DFT results

Task: estimate the GGA-PBEsol result for FePt2Ni2 in R3m.
Answer: density of states within about 0.2 eV of the Fermi energy 1.193 states/eV per atom, spin polarization ratio near the Fermi energy -62.37 %, G_H 104.3 GPa, Hill-averaged Young's modulus 273.6 GPa, elastic stiffness constant C11 423.0 GPa and elastic stiffness constant C12 169.6 GPa

Q: What does HSE give for a (100)-oriented film of Co-Cu-Al compound CoCu2Al4 (approximately 12 Å thick, indexed in the ordered unit cell, with Sn on the outermost Al sites)?
A: The density of states within about 0.2 eV of the Fermi energy is 0.383 states/eV per atom.

Task: estimate the HSE12s result for the (1 0 0) face of Sc-Ti-Ir compound ScTiIr in Pnma (9.7 Å thick film).
Answer: density of states within about 0.2 eV of the Fermi energy 0.701 states/eV per atom

Q: What does r²SCAN give for the (1 0 0) face of Sr-Rh-Ga compound SrRh2Ga2 in P4/nmm (6.5 Å thick film)?
A: The density of states within about 0.2 eV of the Fermi energy is 0.434 states/eV per atom.